lanthanum lutetium bismuth oxide (LaLu5Bi2O6) in #8 / r²SCAN / average nearest-neighbor distance around La (CN = 4) 2.439 Å / average nearest-neighbor distance around Lu (CN = 4) 2.280 Å